Computed values

With HSE06 on r2SCAN geometries, we obtain for interstitial Ni at the Ga core of the Frank partial of vacancy type in GaAs [F-43m] (Burgers vector 1/3⟨111⟩, line along ⟨110⟩, fault plane (111), lowest core structure found, one defect per 16.0 Å of line) (remark: not checked against measurements; includes the potential of a charged line, which depends on the cell) a transition level above the bulk valence band (+2/+1, at the core) of 0.17 eV, a transition level above the bulk valence band (+1/0, at the core) of 0.71 eV and a transition level above the bulk valence band (0/-2, at the core) of 1.13 eV.
Calculations on Ta(NH₃)Br₅* → TaBr₅* + NH₃* on the N-terminated ε-TaN(101̄1) surface with harmonic transition-state theory on RPBE//rev-vdW-DF2 (remark: the path may rise further; only an estimate, as no saddle converged; a reactant or product has no intact minimum; further bonds break past the saddle) yield a log10 of the forward rate constant in s⁻¹ (200 °C) of 13.0, a log10 of the forward rate constant in s⁻¹ (300 °C) of 13.1 and a log10 of the forward rate constant in s⁻¹ (400 °C) of 13.1.